Simulation summary

monoclinic LuTaO₄ (P2/c, #13), under uniaxial strain of +2.4% in the [010] direction, other dimensions fixed / optB86b-vdW / calculated band gap 4.37 eV
SrLiZn2Ga (Imm2) / OFR2 / calculated band gap 0.00 eV
2H delafossite CuAlO₂ / HSE / calculated band gap 3.51 eV
trigonal RbCdAsF₆ (P312, #149) / HSE / calculated band gap 5.62 eV